First-principles data

| Compound | Symmetry | Method | Calculated energy band gap [eV] |
|---|---|---|---|
| triclinic BaLa₃Y₂ScHfO₁₂ | P1 | HSE06 hybrid DFT | 5.94 |